Compound  Space group  System  Functional  Result  expt.
ordered PtIn0.5Ga0.5  Pmmn  -  r²SCAN  states at the Fermi level per eV per atom of its element (Pt 5d) 0.16; states at the Fermi level per eV per atom of its element (In 5s) 0.089; states at the Fermi level per eV per atom of its element (In 5p) 0.24; states at the Fermi level per eV per atom of its element (Ga 4s) 0.082; states at the Fermi level per eV per atom of its element (Ga 4p) 0.27  -
CsMgPO4·6H2O  P63mc  -  r²SCAN+rVV10  electrons per atom (filled shells, O 2p) 5.1; band centre from the valence band top (filled shells, O 2p) -2.93 eV  -
TiV2Ga  Ama2  -  r²SCAN  shear modulus 70.9 GPa; Young's modulus 179 GPa; Poisson ratio 0.26; density 6.16 g/cm³; hydrostatic bulk modulus 125 GPa; universal anisotropy index 0.09  -
ScTa5C6  C2/m  -  r²SCAN  mean Bader charge (Sc) 1.70 e; mean Bader charge (Ta) 2.03 e; mean Bader charge (C) -1.98 e  -
Pd2NiGa  Fm-3m  -  r²SCAN  mean Bader basin volume (Pd) 15.8 Å³; mean Bader basin volume (Ni) 11.0 Å³; mean Bader basin volume (Ga) 11.3 Å³  -
Sr2LaPaAs4  P2/m  -  r²SCAN + spin-orbit coupling  valence spin splitting 0.00 meV; valence spin splitting coefficient α 0.00 eV Å; conduction spin splitting 0.00 meV; conduction spin splitting coefficient α 0.00 eV Å  -
La2Rh7P4  Pmn2_1  -  r²SCAN  electrons per atom (filled shells, P 3p) 3.4; band centre from the Fermi level (filled shells, P 3p) -4.90 eV  -
SrGe2F11  Ima2  -  r²SCAN  volume 16.3 Å³/atom  -
Fe2CrCl8  Cm  -  r²SCAN+U+rVV10 shifted to the HSE06 gap  refractive index at 589 nm (along b) 2.01; refractive index at 589 nm (along a) 2.12; refractive index at 589 nm (along c) 2.46  -
CuCdPu2O8  Cmmm  -  r²SCAN  effective density of valence states at 300 K 5.6e+20 per cm³; distance to the next valence band of its spin 0.16 eV; distance to the valence top of the other spin 0.49 eV  -
RaGd2F8  C2/m  -  r²SCAN  magnetic moment 1.27 μB/atom  -
Ag12In3Sn  P4/mmm  119Sn Mössbauer spectrum  r²SCAN  isomer shift against CaSnO3 or SnO2 (Sn) 2.11 mm/s; quadrupole splitting (Sn) -0.10 mm/s  -
Au8GaGe2  P2/m  -  r²SCAN  mean Bader charge (Au) -0.25 e; mean Bader charge (Ga) 0.79 e; mean Bader charge (Ge) 0.59 e  -
beta-lithium orthotantalate  -  -  r²SCAN + spin-orbit coupling  valence spin splitting 0.00 meV; valence spin splitting coefficient α 0.00 eV Å; conduction spin splitting 0.00 meV; conduction spin splitting coefficient α 0.00 eV Å  -
Zn2Cr2O7  Cm  -  r²SCAN+U shifted to the HSE06 gap  calculated onset above band gap 0.18 eV; onset of direct absorption at 10 per μm 3.08 eV; direct absorption at 589 nm 0.00 per μm; efficiency of an ideal solar cell 0.5 μm thick by direct absorption 16.2 %  -
AuSn3Sb2  Immm  -  r²SCAN+rVV10  interband ε2 (3 eV) 9.8; interband ε2 (5 eV) 3.6  -
Cs3Rh2H9  P6_3/mmc  -  r²SCAN  electron effective mass 1.80 m_e  -
CaCuCrS3  P21/m  -  r²SCAN  electron effective mass 2.50 m_e  -
Zr3Ag2  I4/mmm  -  r²SCAN  nearest neighbours (Zr–Ag) 3.02 Å  -
titania (TiO2)  Pbcn  -  r²SCAN  energy above hull 16 meV/atom; cohesive energy 6.77 eV/atom; density 4.28 g/cm³  TiO2 (phase not stated): cohesive energy 1913 kJ/mol (enthalpy of atomisation at 298.15 K); TiO2 (α): density 4.14 g/cm³
MnFeRuAs  F-43m  -  r²SCAN  nearest neighbours (Fe–As) 2.56 Å; nearest neighbours (Mn–Fe) 2.56 Å; nearest neighbours (Mn–Ru) 2.56 Å  -
ScPdAuGa  F-43m  -  r²SCAN  electrons per atom (filled shells, Sc 3d) 1.8; band centre from the Fermi level (filled shells, Sc 3d) -2.82 eV; electrons per atom (filled shells, Pd 4d) 9.3; band centre from the Fermi level (filled shells, Pd 4d) -3.29 eV; electrons per atom (filled shells, Au 5d) 9.5; band centre from the Fermi level (filled shells, Au 5d) -5.46 eV  -
La2Pt4Zn3Al  P-4m2  -  r²SCAN  calculated band gap with spin-orbit coupling 0.00 eV  -
PbTcBr6  C2/m  -  HSE06  calculated least direct gap 2.37 eV  -
NH4Mg(HSO4)(SO4)·2H2O  P-1  -  r²SCAN+rVV10  volume 9.0 Å³/atom  -
NaMg2AlF8  Cmmm  -  r²SCAN  electrons per atom (filled shells, Al 3p) 0.5; band centre from the valence band top (filled shells, Al 3p) -3.46 eV; electrons per atom (filled shells, F 2p) 5.8; band centre from the valence band top (filled shells, F 2p) -1.84 eV  -
ordered Sn0.8Ge0.2Se  I4  -  r²SCAN+rVV10  calculated least direct gap slope with log volume 4.26 eV; hydrostatic bulk modulus 46.2 GPa  -
Ba5SnS6  C2/m  -  r²SCAN+rVV10  volume 31.3 Å³/atom  -
ZrTi3Rh6  P21/m  -  r²SCAN  states at the Fermi level per eV per atom of its element (Zr 4d) 0.37; states at the Fermi level per eV per atom of its element (Ti 3d) 0.53; states at the Fermi level per eV per atom of its element (Rh 4d) 0.44  -
Ba2Pt3Ge5  Ibam  -  r²SCAN  electrons per atom (filled shells, Ba 5p) 6.0; band centre from the Fermi level (filled shells, Ba 5p) -13.23 eV; electrons per atom (filled shells, Pt 5d) 9.0; band centre from the Fermi level (filled shells, Pt 5d) -3.58 eV; electrons per atom (filled shells, Ge 4s) 1.6; band centre from the Fermi level (filled shells, Ge 4s) -8.50 eV  -
OsSeS  P2_1/c  -  r²SCAN  calculated least direct gap with spin-orbit coupling 0.59 eV  -
La4AmN5  I4  -  r²SCAN  electrons per atom (filled shells, Am 5f) 6.2; band centre from the Fermi level (filled shells, Am 5f) -0.89 eV; electrons per atom (filled shells, N 2p) 4.0; band centre from the Fermi level (filled shells, N 2p) -2.01 eV  -